Within ωB97X-D3(BJ), the TS for the homogeneous vapor-phase exchange of ligands that converts SiF3CH2CH3 and Zn(C2H5)2 into SiF2(CH2CH3)2 and Zn(C2H5)F (on the singlet surface) is found to have a Zn···F separation in the nascent bond of 2.46 angstrom and a Mayer bond order of the incipient Zn···F bond of 0.09.